First-principles data

amorphous InGaZnO_x (In/Ga/Zn molar ratio 1/4/1), Ga atom (bonded to 5 O; 3.18 Å from the defect) at interstitial H (charge -1; as H on metal; nearest metals In at 1.9 Å, In at 2.0 Å, Zn at 2.8 Å, In at 2.9 Å and Ga at 3.2 Å)
functional: LAK on r²SCAN geometries
remark: such values missed their lab check; a learned potential made the glass; usually not the lowest form at this charge
⁷¹Ga NMR quadrupolar coupling parameter C_Q: 21.5 MHz

V_O at the 180° domain wall parallel to (010) in the polar orthorhombic Pca2₁ phase of HfO2, with the tetragonal pattern kept and the polar layers in register, charge +2, defect at (0.25, 0.75, 0.25) of the non-polar parent's cell, 3-fold O site, one defect per 106 Å² of wall
functional: PBEsol on r²SCAN+rVV10 geometries
remark: not checked against measurements; uncorrected for its images' field, which can attract the wall
energy difference between the two domains (absolute value): 0.012 eV

HfO2 in the monoclinic P21/c structure, cation sublattice 6.25% occupied by W and 3.12% vacant to compensate the dopant charge, stress-free, one quasi-random Hf29W2O64 cell
functional: r²SCAN+rVV10
W effective coordination number: 5.4
mean W bond length: 1.930 angstrom
Hf effective coordination number: 6.7
mean Hf bond length: 2.123 angstrom
O effective coordination number: 3.3
mean O bond length: 2.107 angstrom

rutile TiO2 with 1 Ge for Ti in 8 formula units, (101) film clamped to the lattice of RuO2, space group P-1, the ideal rutile cell's axes
functional: DFT (PBEsol)
remark: not checked against measurements
a: 4.603 angstrom
length of lattice vector b: 4.466 angstrom
c: 2.947 angstrom
volume per f.u.: 30.29 Å³
maximum deviation from 90° of the angles between lattice vectors: 0.7 degrees

silicon (Si) (Fd-3m, no. 227), Pd interstitial at the (111) intrinsic stacking fault, charge 0, relative to its lowest site in the bulk
functional: r²SCAN (VASP)
remark: not checked against measurements
site energy ΔE for 6-fold Si coordination, 0.1 Å from the central plane of the planar defect: -0.140 eV
site energy ΔE for 8-fold Si coordination, 1.6 Å from the central plane of the planar defect: 0.037 eV
site energy ΔE for 6-fold Si coordination, 1.6 Å from the central plane of the planar defect: 0.056 eV
site energy ΔE for 6-fold Si coordination, 2.7 Å from the central plane of the planar defect: -0.058 eV
site energy ΔE for 4-fold Si coordination, 11.4 Å from the central plane of the planar defect: 0.001 eV

an isolated pair of neutral Ni and Os atoms, lowest electronic state found, spin-unrestricted
functional: scalar-relativistic r²SCAN
remark: spin-contaminated, so the true ground state's may differ
difference between the numbers of majority- and minority-spin electrons at 0.6 Å: 2

vacuum-separated ZrO2 (111) slab containing 5 cation planes and constructed from the non-centrosymmetric orthorhombic structure (space group Pca2_1), polar axis c, bare
functional: r²SCAN+rVV10
remark: not checked against measurements; the k-mesh can miss a band edge
ionization energy I at the face with positive polarization charge: 5.73 eV
ionization energy of the negative polar surface: 7.17 eV
E_ea (positively polarised face): 2.84 eV
depth of the conduction band minimum below the vacuum level of the negative polar face: 4.28 eV
calculated band gap E_g (counting any surface states): 2.89 eV

amorphous InGaZnO_x (In/Ga/Zn molar ratio 1/1/2), Zn atom (neighbours O at 1.93, 1.94 and 1.99 Å; H at 1.72 and 1.90 Å; nearest metal Ga at 2.91 Å; 1.72 Å from the defect) at an O vacancy holding two H (charge 0; as two H on metals; the missing O was bonded to 2 In and 2 Zn; nearest metals Zn at 1.8 Å, In at 2.2 Å, In at 2.4 Å, Zn at 3.0 Å and Ga at 3.4 Å)
functional: HSE06 ΔSCF on r²SCAN geometries
remark: not checked against measurements; a learned potential made the glass
zinc 2p core-level binding energy minus its mean value in the film without defects: -0.57 eV

CCHCHCO adsorbate on Rh(211)
functional: rev-vdW-DF2
remark: this method missed its lab check
ΔE_f (vs. CH4(g), H2O(g), H2(g)): 3.97 eV

gas-phase silylation reaction BCl3 + SiH2Cl2 → BCl2SiHCl2 + HCl
functional: transition-state theory with Eckart tunneling on ωB97M-V//ωB97X-D3(BJ)
remark: not checked against measurements
log₁₀ of the rate coefficient in cm³ molecule⁻¹ s⁻¹ at 100 °C in the high-pressure limit: -40.7
log₁₀ of the rate coefficient in cm³ molecule⁻¹ s⁻¹ at 200 °C in the high-pressure limit: -35.1
log₁₀ of the rate coefficient in cm³ molecule⁻¹ s⁻¹ at 300 °C in the high-pressure limit: -31.5
log₁₀ of the rate coefficient in cm³ molecule⁻¹ s⁻¹ at 400 °C in the high-pressure limit: -28.8

aluminum nitride (AlN), phosphorus-on-aluminum substitution (P(Al)), charge -1, spin 1/2, about Cs symmetry, nucleus: Al with 4 N at 1.88 to 1.90 Å, 5.03 Å from the atom with the most spin, mean of 2 alike
functional: PBEsol on HSE06 geometries
remark: this charge is never the stable one; the isotropic part lacks core polarization
²⁷Al isotropic hyperfine coupling constant: 11.6 MHz
b(²⁷Al) = (A_∥ − A_iso)/2: 0.68 MHz

(101) surface of α-cristobalite SiO2 with a single-silanol density of 4.9 nm⁻², Si atom (in F2Si; bonded to 2 F, and to O and Si of the surface) of reacted SiF2 (turned into F2HOSi (with OH from the slab, on Si)), coverage 0.61 per nm²
functional: PBEsol ΔSCF on r²SCAN+rVV10 geometries
remark: its lab check passed, but had no case like this; other products may be lower
Si 2p3/2 XPS binding energy referred to the vacuum level of the surface before adsorption and calibrated to a single measured peak: 108.42 eV
Si 2p3/2 relative binding energy (substrate line set to zero): 0.02 eV

HF attack on GeH2(GeH3)–OH (molecular model of germanium) in water with cleavage of the Ge–O bond, 3 further explicit waters, etchant at 1 mol/L, associative path
functional: LC-ωPBE-D3(BJ)/SMD//B3LYP-D4
remark: this method missed its lab check
G(reactant complex) − G(separated reactants) at 25 °C: 15.2 kJ mol⁻¹
ΔG_TS1 vs. isolated reactants (Ge–F bond making plus 4 H transfers, T = 25 °C): 64.0 kJ mol⁻¹
relative Gibbs energy of the intermediate adduct (25 °C, separated reactants taken as zero): 11.5 kJ mol⁻¹
free energy of the product complex with respect to the isolated reactants at 25 °C: 10.5 kJ mol⁻¹

amorphous GaZnO_x (Ga/Zn = 5/1), O atom (bonded to 3 Ga; 3.94 Å from the defect) at an O vacancy (charge +2; the missing O was bonded to 4 Ga; nearest metals Ga at 1.9 Å, Ga at 2.1 Å, Ga at 2.2 Å, Ga at 2.4 Å and Ga at 3.6 Å)
functional: DFT (r2SCAN)
remark: not checked against measurements; a learned potential made the glass; without the cell's charged background, about 0.2 eV higher per unit of positive charge; with the core hole its sign may differ
initial-state O 1s core-level binding energy shift relative to the O average in the defect-free film: 0.33 eV
defect-induced initial-state shift in the O 1s binding energy of the same atom: 0.28 eV

bare tungsten(110), bis(ethylbenzene)molybdenum adsorbed on a full inhibitor layer of acetylacetone (enol) (bound by Hacac → C5H7O2* + ½ H2; 2.7 per nm²), 1.48 nm² cell, gas at 10 Pa
functional: transition-state theory on optB88-vdW//r²SCAN+rVV10
remark: not checked against measurements; with estimated vibrations
log10 of the fractional coverage of physisorbed or chemisorbed intact molecules in equilibrium with the gas at 250 °C, not counting reactions: -6.4

amorphous Al2O3 surface bearing 7.2 OH groups per nm², tricarbonyl(trimethylenemethane)ruthenium adsorbed on a full inhibitor layer of (dimethylamino)trimethylsilane (bound by SiMe3(NMe2) + H* → SiC3H9* + C2H7N; 2.7 per nm²), 1.11 nm² cell, gas at 10 Pa
functional: transition-state theory on optB88-vdW//r²SCAN+rVV10
remark: not checked against measurements; one patch of a glass that a learned potential made; the slab has a lower form; with estimated vibrations
log10 of the fractional coverage of physisorbed or chemisorbed intact molecules in equilibrium with the gas at 250 °C, not counting reactions: -6.2

O atom occupying a grain-boundary interstice in hcp Ru, asymmetric 86° boundary, (8 -9 1 5)/(4 -3 -1 -15), site ranked 74 of 143 from the most stable by a learned potential, 0.97 solute atoms per nm²
functional: PBEsol + Landauer transport
remark: the same calculation in r2SCAN missed its lab check on pure metals' clean boundaries
ΔRA relative to the clean boundary: 0.028 fΩ m²
area-specific resistance: 0.844 fΩ m²
average reflection probability R for electrons incident from the (8 -9 1 5) grain: 55.0 %
average reflection probability R for electrons incident from the (4 -3 -1 -15) grain: 60.8 %
Landauer G/A: 0.6866 ×10¹⁵ S/m²

bare molybdenum(110), reaction [O]* + Mo(CO)6 → [O]Mo(CO)5* + CO at a full inhibitor layer of CF3COOH (bound by CF3COOH → C2OF3* + O* + ½ H2; 3.9 per nm²), 1.54 nm² cell, gas at 10 Pa
functional: transition-state theory on r²SCAN+rVV10
remark: not checked against measurements; with estimated vibrations
lg(A/s⁻¹) for the forward reaction of the adsorbed reactant, T = 250 °C: 9.0
log10 k_fwd (k_fwd in s⁻¹, adsorbed reactant) at 250 °C: -11.1

nitrogen substituting for oxygen in amorphous InGaZnO4, at an O site originally bonded to Ga at 1.92 Å, Zn at 1.94 Å, Zn at 1.99 Å, Zn at 2.06 Å, Fermi level at the conduction band minimum, against ½N2 and ½O2
functional: DFT (r2SCAN)
remark: a learned potential made the glass; not checked against measurements, and a related check on crystals missed; a single hole may be bound too weakly; one site in one model
ΔE_f (charge 0): 4.63 eV

N interstitial inside the layer of free-standing monolayer 2H-MoTe2
functional: hybrid DFT (HSE06)
remark: the same atoms are lower as another defect; not checked against measurements
neutral defect formation energy referenced to N2 gas: 2.42 eV

TiO2/SiO2 superlattice (rutile phase, (001) stacking), 7 and 1 cation planes in turn, stress-free, space group C2/m, the ideal rutile cell's axes a ≤ b, single domain at 0 K and fixed strain
functional: DFT-LDA
remark: the same calculation in r2SCAN+rVV10 missed its lab check; undoped rutile TiO2 comes out much too soft
isotropic average of the static dielectric tensor: 112
static dielectric constant along the stacking direction: 134
ε_s along a: 101
static dielectric constant along b: 101
zero-frequency relative permittivity for E ∥ c: 134

h-BN-like AlN with 12.5% Si and 4.17% compensating vacancies on the cation sublattice, constrained to be planar, stress-free, one quasi-random Al40Si6N48 cell
functional: r²SCAN+rVV10
remark: not checked against measurements
lattice constant a: 3.261 angstrom
lattice parameter c: 4.134 angstrom

titanium aluminide (TiAl) (P4/mmm, no. 123), free-standing (111) slab, 0.69 nm thick,, indices of the four-atom cell, 3 atomic layers
functional: PBEsol on rescaled r²SCAN geometries
remark: this method missed its lab check on elements' work functions
workfunction ϕ: 4.35 eV

substitutional B on the Ta site 0.6 Å below the N-terminated ε-TaN(10-11) surface, B relaxes off the site
functional: rev-vdW-DF2
remark: this method missed its lab check on pure metals
substitutional impurity formation energy (μ_B set by gaseous BH3 minus 3/2 H2, μ_Ta by bulk solid Ta): 0.57 eV
segregation energy relative to the equivalent site 3.7 Å below the surface (negative if this site is favored): -2.99 eV

gaseous YCl3(CO), name: carbonyltrichloroyttrium
functional: binary-encounter-Bethe (BEB) theory on Hartree-Fock orbitals with an ωB97M-V threshold
remark: not checked against measurements; Hartree-Fock's electronic state may differ from DFT's
12 eV total electron ionisation (EI) cross-section: 0.0775 Å²
15 eV total electron ionisation (EI) cross-section: 1.97 Å²
20 eV total electron ionisation (EI) cross-section: 5.60 Å²
30 eV total electron ionisation (EI) cross-section: 10.4 Å²
50 eV total electron ionisation (EI) cross-section: 14.4 Å²
70 eV total electron ionisation (EI) cross-section: 15.3 Å²

germanium (Ge) (Fd-3m, no. 227), In replacing Ge at the coherent twin interface with (111) twin plane, charge -1, relative to its site in the bulk
functional: HSE06 on r²SCAN geometries (VASP)
remark: not checked against measurements
site energy at 1.2 Å from the fault center (hexagonal stacking): -0.024 eV
site energy ΔE in a cubic (ABC) stacking environment, 2.1 Å from the central plane of the planar defect: 0.001 eV

gaseous Ti(vinyl)Cl3⁺, doublet, rearranged, cation of: trichloro(vinyl)titanium
functional: ωB97X-D3(BJ)
ZPE correction: 1.293 eV

amorphous InZnO_x (In/Zn = 1/3), In atom (bonded to 6 O; 3.86 Å from the defect) at interstitial H (charge -1; as H on metal; nearest metals Zn at 1.7 Å, Zn at 1.7 Å, Zn at 2.6 Å, In at 3.0 Å and Zn at 3.1 Å)
functional: HSE06 on r²SCAN geometries
remark: such values missed their lab check, which had only other elements; a learned potential made the glass; usually not the lowest form at this charge; includes a lasting rearrangement of the glass
C_Q(¹¹⁵In): 261 MHz

freestanding anatase (I41/amd) TiO2 (001) slab with 6 cation layers, 2×2 cell, with 1 H2O taken up on each face per 57 Å² cell
functional: r²SCAN+rVV10
remark: not checked against measurements
average bond length of 2-fold coordinated surface O: 1.90 angstrom
mean Bader charge q_B of μ_2-O at the surface: -1.09 e
average bond length of 3-fold coordinated surface O: 1.95 angstrom
mean Bader charge q_B of μ_3-O at the surface: -1.20 e
average bond length of surface OH bonded to 1 metal atom: 1.81 angstrom
average Bader charge per surface OH with 1 cation neighbor: -0.54 e

alpha-quartz germania, tin-on-germanium substitution (Sn(Ge))
functional: DFT (r2SCAN)
minimum Sn–O interatomic distance in charge state +1: 1.90 angstrom
Sn displacement from the ideal lattice site, charge state +1: 0.35 angstrom
minimum Sn–O interatomic distance in charge state 0: 1.94 angstrom
Sn displacement from the ideal lattice site, charge state 0: 0.07 angstrom

N at the coincidence interface of Cu(111) with bcc Ta(110), one solute atom per 0.78 nm², matched at 14:10 surface cells, rotated by 10.2°, Ta strained by 3.1% and -2.7%
functional: DFT (r2SCAN)
remark: this method missed its lab check; an idealized interface, with no sites tried inside the Ta; the conductor would break within itself first
Rice-Wang change in work of separation per solute atom, solute on the Ta fracture surface (negative if embrittling): -0.77 eV
change in work of separation per area for cleavage that leaves the solute on tantalum: -0.16 J/m^2

subsurface interstitial O under the Al/Ir-terminated IrAl(110) surface, the most weakly bound atom of an adsorbed layer of 9.8 O atoms/nm² (5 per cell), with the others left on the surface, most stable site up to 2.15 Å deep
functional: rev-vdW-DF2
magnitude of the largest host-atom displacement from all O in the simulation cell: 1.05 angstrom
substrate distortion energy E_dist per cell from all oxygen atoms combined: 3.73 eV